Computed values

phonons at Γ and the response to a field (r2SCAN) predicts that ordered Mg$_{0.5}$Cd$_{0.5}$O (space group No. 33) (temperature: 900, bands: hse06, carriers: electrons, doping: 19) has an AMSET input static dielectric constant ε$_{0}$ of 7.7 and an effective polar phonon energy of 64 meV. r²SCAN gives LiScO$_{2}$ (space group No. 166) a ΔH$_{f}$ of -3.21 eV atom⁻¹. r2SCAN+rVV10 predicts that Ag4HfTe4 (space group I-42m) has a ΔH$_{f}$ of -0.26 eV atom⁻¹. Boltzmann equation in r2SCAN predicts that Sc$_{2}$SiSe (space group No. 63) (remark: without scattering by electrons; metallic, and in good metals electrons carry most of the heat; the lattice part leaves out scattering by electrons, so may be too high) has a max-to-min anisotropy ratio of the phonon thermal conductivity at 300 K from r²SCAN BTE calculations of 3.45, a lattice contribution to the thermal conductivity along the least conducting axis at 300 K, calculated by solving the BTE with the r²SCAN functional of 5.54 W/(m·K) and a directionally averaged lattice thermal conductivity κ$_{L}$ at 300 K from the r2SCAN phonon BTE of 14.28 W/(m·K).